amorphous In-Mg-Zn oxide (In:Mg:Zn = 3:1:2) | hybrid DFT (HSE06) (remark: a learned potential made the glass; not checked against measurements) | In weight in the lowest unoccupied state 31 % | Mg weight in the lowest unoccupied state 4 % | Zn weight in the lowest unoccupied state 14 % | O weight in the lowest unoccupied state 51 %
gaseous AlF(NH2)2, name: diamidofluoroaluminium | binary-encounter-Bethe (BEB) theory on G0W0 levels//ωB97X-D3(BJ) (remark: not checked against measurements) | electron impact energy at maximum σ$_{ion}$ 82 eV